Computed values

With hybrid DFT (HSE06), we obtain for WCr2PtC [P4/mmm] (+1% biaxial strain in the (001) plane) a density of states within about 0.4 eV of the Fermi level of 0.392 states/eV per atom, a spin polarisation near the Fermi level of 9.36 %, a largest spin moment on one atom of 2.485 μB, an energy relative to the unstrained cell of 3.760 meV/atom and a mean in-plane stress, positive in tension of 4.447 GPa.
Calculations on Ge2Ga2S5 [P-3m1] with rev-vdW-DF2 yield a volume of 19.3 Å³ per atom.